formula; symmetry; functional; result
CsCl-type ScRu; -; r2SCAN; net magnetization 0.00 μ_B/atom
VNiP; No. 62; r2SCAN; atomic volume 11.5 Å3/atom
Ba5Nb2O10; No. 5; HSE06; calculated direct band gap 4.07 eV
BaPbTi2O6; No. 99; HSE06; calculated direct band gap 3.63 eV